DFT (r2SCAN) gives the (100) surface of SrNdCrRuO6 [P21] (remark: 4f levels left out) an ionization potential of 4.73 eV.
DFT (r2SCAN) gives the BaHg₂(AsO₄)₂(111) surface [C2/m, No. 12] an ionization potential of 7.22 eV.
DFT (r2SCAN) gives the (0001) surface of Al6WO12 [R-3] an ionization potential of 9.39 eV.
r²SCAN+U gives the (101̄) facet of sodium iron aluminum oxide (NaFeAl₄O₈) [P2/m, No. 10] an ionization potential of 5.66 eV.
DFT (r2SCAN) gives the Be₃B₂C(401) surface [Pnma, No. 62] an ionization potential of 3.35 eV.
DFT (r2SCAN) predicts that the NbSi₂N₄(0001) surface [P6₃/mmc, No. 194] has an ionization potential of 5.85 eV.
r²SCAN+rVV10 gives the manganese disulfide(0001) surface [P3̄m1, No. 164] an ionization potential of 5.97 eV.
r²SCAN+U predicts that the (101̄0) facet of zinc iron scandium oxide (Zn₂FeScO₅) [P6₃/mmc, No. 194] has an ionization potential of 5.47 eV.
DFT (r2SCAN) predicts that the Mn₂CrTeS₂(011) surface [Ibam, No. 72] has an ionization potential of 5.20 eV.
r²SCAN+rVV10 predicts that the (0001) facet of scandium beryllium carbide (Sc₂Be₃C₃) [P6₃/mmc, No. 194] has an ionization potential of 3.43 eV.
DFT (r2SCAN) predicts that the sodium antimonate(130) surface [Ima2, No. 46] has an ionization potential of 6.59 eV.
DFT (PBEsol) predicts that the Be₂Sb₂O₇(001) surface [P1̄, No. 2] has an ionization potential of 7.63 eV.
r²SCAN+rVV10 predicts that the (001) facet of silver mercury indium telluride (AgHg₂InTe₄) [I4̄2m, No. 121] has an ionization potential of 5.25 eV.
DFT (r2SCAN) predicts that the (110) facet of silver mercury zinc bromide (Ag₂HgZnBr₄) [I4̄2m, No. 121] has an ionization potential of 5.98 eV.
DFT (r2SCAN) predicts that the (100) facet of magnesium vanadium oxide (MgVO₂) [Fd3̄m, No. 227] has an ionization potential of 1.71 eV.
DFT (r2SCAN) predicts that the KLaAg₆Sc₃SbO₁₂(112̄0) surface [P312, No. 149] has an ionization potential of 5.20 eV.
r²SCAN+rVV10 predicts that the Be₂Sn₂As₃P(101) surface [C2, No. 5] has an ionization potential of 5.21 eV.
DFT (r2SCAN) predicts that the (110) facet of strontium osmium oxide (Sr₂Os₂O₇) [Fd3̄m, No. 227] has an ionization potential of 4.61 eV.
DFT (r2SCAN) predicts that the (011̄2) facet of barium magnesium iridium oxide (Ba₂MgIrO₆) [R3̄m, No. 166] has an ionization potential of 3.96 eV.
DFT (r2SCAN) predicts that the KNaAg₂(NO₃)₂F₂(100) surface [Imm2, No. 44] has an ionization potential of 5.73 eV.
DFT (r2SCAN) gives the (110) facet of strontium nickel nitride (Sr₂NiN₂) [I4/mmm, No. 139] an ionization potential of 3.51 eV.
r²SCAN+rVV10 predicts that the Zr₂P₄O₁₁F₆(001) surface [P2₁/m, No. 11] has an ionization potential of 8.17 eV.
r²SCAN+rVV10 predicts that the (11-20) surface of CuPt-ordered In2SbAs [R3m] has an ionization potential of 4.86 eV.
DFT (r2SCAN) gives the (13-3) surface of Na2CeO3 [C2/c] an ionization potential of 4.53 eV.